Computed values

r2SCAN+rVV10 predicts that Cs<sub>2</sub>PaSe<sub>3</sub> [C2/m] has an average atomic basin volume of cesium from Bader analysis of 38.8 Å3, an average atomic basin volume of protactinium from Bader analysis of 22.5 Å3 and an average atomic basin volume of selenium from Bader analysis of 39.6 Å3.
r2SCAN predicts that La6Ru2RhPt [R3] has an average atomic basin volume of lanthanum from Bader analysis of 27.8 Å3, an average atomic basin volume of ruthenium from Bader analysis of 31.8 Å3, an average atomic basin volume of rhodium from Bader analysis of 31.0 Å3 and an average atomic basin volume of platinum from Bader analysis of 33.5 Å3.
r2SCAN+rVV10 gives ZnV2Te4 [I41/amd] an average atomic basin volume of zinc from Bader analysis of 16.8 Å3, an average atomic basin volume of vanadium from Bader analysis of 12.2 Å3 and an average atomic basin volume of tellurium from Bader analysis of 35.6 Å3.
r2SCAN predicts that MnNi12Sn3 [P4/mmm] has an average atomic basin volume of manganese from Bader analysis of 10.2 Å3, an average atomic basin volume of nickel from Bader analysis of 11.8 Å3 and an average atomic basin volume of tin from Bader analysis of 14.7 Å3.
r2SCAN predicts that CaLa<sub>2</sub>Y<sub>2</sub> [P4/mbm] has an average atomic basin volume of calcium from Bader analysis of 20.5 Å3, an average atomic basin volume of lanthanum from Bader analysis of 42.1 Å3 and an average atomic basin volume of yttrium from Bader analysis of 39.8 Å3.
r2SCAN predicts that RbZnBe3F9 [P-6c2] has an average atomic basin volume of rubidium from Bader analysis of 26.5 Å3, an average atomic basin volume of zinc from Bader analysis of 8.4 Å3, an average atomic basin volume of beryllium from Bader analysis of 1.3 Å3 and an average atomic basin volume of fluorine from Bader analysis of 15.5 Å3.
r2SCAN+rVV10 gives AsTe<sub>4</sub>Ti [C2/m] an average atomic basin volume of titanium from Bader analysis of 11.0 Å3, an average atomic basin volume of arsenic from Bader analysis of 19.7 Å3 and an average atomic basin volume of tellurium from Bader analysis of 34.4 Å3.
r2SCAN predicts that Ba<sub>2</sub>FO<sub>3</sub>Y [P4/nmm] has an average atomic basin volume of barium from Bader analysis of 25.8 Å3, an average atomic basin volume of yttrium from Bader analysis of 12.0 Å3, an average atomic basin volume of oxygen from Bader analysis of 16.3 Å3 and an average atomic basin volume of fluorine from Bader analysis of 17.7 Å3.
r2SCAN gives Au<sub>2</sub>HfRh [Pmmn] an average atomic basin volume of hafnium from Bader analysis of 12.4 Å3, an average atomic basin volume of rhodium from Bader analysis of 17.3 Å3 and an average atomic basin volume of gold from Bader analysis of 18.8 Å3.
r2SCAN+rVV10 gives C<sub>8</sub>H<sub>7</sub>N<sub>3</sub> [P2<sub>1</sub>/c] an average atomic basin volume of carbon from Bader analysis of 10.1 Å3, an average atomic basin volume of hydrogen from Bader analysis of 5.8 Å3 and an average atomic basin volume of nitrogen from Bader analysis of 14.4 Å3.
r2SCAN predicts that Ga<sub>2</sub>Y<sub>3</sub>Zn<sub>3</sub> [Cmcm] has an average atomic basin volume of yttrium from Bader analysis of 17.3 Å3, an average atomic basin volume of zinc from Bader analysis of 22.2 Å3 and an average atomic basin volume of gallium from Bader analysis of 23.7 Å3.
r2SCAN predicts that Au<sub>2</sub>SSr<sub>6</sub> [Pnnm] has an average atomic basin volume of strontium from Bader analysis of 32.6 Å3, an average atomic basin volume of gold from Bader analysis of 64.8 Å3 and an average atomic basin volume of sulfur from Bader analysis of 38.9 Å3.
r2SCAN gives AgAu<sub>3</sub>Hf<sub>2</sub> [P4mm] an average atomic basin volume of hafnium from Bader analysis of 13.6 Å3, an average atomic basin volume of silver from Bader analysis of 18.5 Å3 and an average atomic basin volume of gold from Bader analysis of 21.5 Å3.
r2SCAN predicts that TaPd6Au5 [Cmmm] has an average atomic basin volume of tantalum from Bader analysis of 12.6 Å3, an average atomic basin volume of palladium from Bader analysis of 15.4 Å3 and an average atomic basin volume of gold from Bader analysis of 17.6 Å3.
r2SCAN+rVV10 gives C<sub>10</sub>H<sub>14</sub>N<sub>8</sub>NiO<sub>2</sub> [C2/m] an average atomic basin volume of nickel from Bader analysis of 8.6 Å3, an average atomic basin volume of carbon from Bader analysis of 8.1 Å3, an average atomic basin volume of oxygen from Bader analysis of 15.8 Å3, an average atomic basin volume of nitrogen from Bader analysis of 16.1 Å3 and an average atomic basin volume of hydrogen from Bader analysis of 6.3 Å3.
r2SCAN predicts that AgS<sub>3</sub>SrY [Pnma] has an average atomic basin volume of silver from Bader analysis of 18.4 Å3, an average atomic basin volume of strontium from Bader analysis of 19.2 Å3, an average atomic basin volume of yttrium from Bader analysis of 14.3 Å3 and an average atomic basin volume of sulfur from Bader analysis of 29.7 Å3.
r2SCAN+U gives AgAlF<sub>6</sub>Ni [P-31c] an average atomic basin volume of silver from Bader analysis of 20.4 Å3, an average atomic basin volume of nickel from Bader analysis of 9.1 Å3, an average atomic basin volume of aluminum from Bader analysis of 3.0 Å3 and an average atomic basin volume of fluorine from Bader analysis of 14.0 Å3.
r2SCAN predicts that GaLa<sub>2</sub>Si<sub>3</sub> [Pmm2] has an average atomic basin volume of lanthanum from Bader analysis of 23.0 Å3, an average atomic basin volume of gallium from Bader analysis of 20.8 Å3 and an average atomic basin volume of silicon from Bader analysis of 22.0 Å3.
r2SCAN+rVV10 gives S<sub>4</sub>SiTlY [P2<sub>1</sub>/m] an average atomic basin volume of thallium from Bader analysis of 30.1 Å3, an average atomic basin volume of yttrium from Bader analysis of 14.7 Å3, an average atomic basin volume of silicon from Bader analysis of 5.3 Å3 and an average atomic basin volume of sulfur from Bader analysis of 29.5 Å3.
r2SCAN gives FrV2SbO8 [P-3] an average atomic basin volume of francium from Bader analysis of 40.3 Å3, an average atomic basin volume of vanadium from Bader analysis of 7.8 Å3, an average atomic basin volume of antimony from Bader analysis of 8.7 Å3 and an average atomic basin volume of oxygen from Bader analysis of 17.4 Å3.
r2SCAN predicts that AlO<sub>4</sub>Ta [I4<sub>1</sub>/a] has an average atomic basin volume of aluminum from Bader analysis of 3.4 Å3, an average atomic basin volume of tantalum from Bader analysis of 8.6 Å3 and an average atomic basin volume of oxygen from Bader analysis of 11.3 Å3.
r2SCAN gives BaPdTeO6 [P312] an average atomic basin volume of barium from Bader analysis of 26.0 Å3, an average atomic basin volume of palladium from Bader analysis of 11.2 Å3, an average atomic basin volume of tellurium from Bader analysis of 8.8 Å3 and an average atomic basin volume of oxygen from Bader analysis of 15.2 Å3.
r2SCAN+rVV10 predicts that In<sub>5</sub>P<sub>3</sub>Te<sub>3</sub> [Pmm2] has an average atomic basin volume of indium from Bader analysis of 22.7 Å3, an average atomic basin volume of phosphorus from Bader analysis of 30.2 Å3 and an average atomic basin volume of tellurium from Bader analysis of 41.3 Å3.
r2SCAN predicts that Y3HfAl8 [P3m1] has an average atomic basin volume of yttrium from Bader analysis of 16.6 Å3, an average atomic basin volume of hafnium from Bader analysis of 19.6 Å3 and an average atomic basin volume of aluminum from Bader analysis of 20.4 Å3.
r2SCAN gives Co<sub>4</sub>RhS<sub>8</sub> [C2/m] an average atomic basin volume of cobalt from Bader analysis of 9.0 Å3, an average atomic basin volume of rhodium from Bader analysis of 13.9 Å3 and an average atomic basin volume of sulfur from Bader analysis of 18.8 Å3.
r2SCAN predicts that Sr2Au6ZnSn [C2/m] has an average atomic basin volume of strontium from Bader analysis of 20.1 Å3, an average atomic basin volume of gold from Bader analysis of 27.0 Å3, an average atomic basin volume of zinc from Bader analysis of 14.5 Å3 and an average atomic basin volume of tin from Bader analysis of 23.9 Å3.
r2SCAN gives AlLa<sub>2</sub>Sn<sub>8</sub> [P4/mmm] an average atomic basin volume of lanthanum from Bader analysis of 23.3 Å3, an average atomic basin volume of aluminum from Bader analysis of 14.0 Å3 and an average atomic basin volume of tin from Bader analysis of 30.0 Å3.
r2SCAN gives In<sub>3</sub>SY<sub>5</sub> [P6<sub>3</sub>/mcm] an average atomic basin volume of yttrium from Bader analysis of 18.2 Å3, an average atomic basin volume of indium from Bader analysis of 41.6 Å3 and an average atomic basin volume of sulfur from Bader analysis of 25.4 Å3.
r2SCAN+rVV10 gives CeP<sub>2</sub>Se<sub>6</sub>Tl [P2<sub>1</sub>/c] an average atomic basin volume of thallium from Bader analysis of 30.3 Å3, an average atomic basin volume of cerium from Bader analysis of 21.3 Å3, an average atomic basin volume of phosphorus from Bader analysis of 14.6 Å3 and an average atomic basin volume of selenium from Bader analysis of 30.9 Å3.
r2SCAN gives Ba2Zn4Ge3Si [P-4m2] an average atomic basin volume of barium from Bader analysis of 25.2 Å3, an average atomic basin volume of zinc from Bader analysis of 16.7 Å3, an average atomic basin volume of germanium from Bader analysis of 24.4 Å3 and an average atomic basin volume of silicon from Bader analysis of 22.8 Å3.
r2SCAN gives CuIn2PS2 [I-4m2] an average atomic basin volume of copper from Bader analysis of 14.6 Å3, an average atomic basin volume of indium from Bader analysis of 20.0 Å3, an average atomic basin volume of phosphorus from Bader analysis of 28.9 Å3 and an average atomic basin volume of sulfur from Bader analysis of 26.4 Å3.
r2SCAN gives Na5MoO4N [Cmcm] an average atomic basin volume of sodium from Bader analysis of 8.8 Å3, an average atomic basin volume of molybdenum from Bader analysis of 10.7 Å3, an average atomic basin volume of oxygen from Bader analysis of 17.6 Å3 and an average atomic basin volume of nitrogen from Bader analysis of 25.0 Å3.